[RPBE//rev-vdW-DF2] Cl transfer from adsorbed SiH3Cl to the Mo/Si-terminated tetragonal MoSi2(110) surface to give SiH3* and Cl* (remark: not checked against measurements): reaction energy with each species adsorbed separately = -0.18 eV
[r2SCAN+rVV10//rev-vdW-DF2] elementary step CCCC* → 2C2* on RhAl(110) (Al/Rh-terminated) (remark: not checked against measurements): reaction energy with each species adsorbed separately = -0.68 eV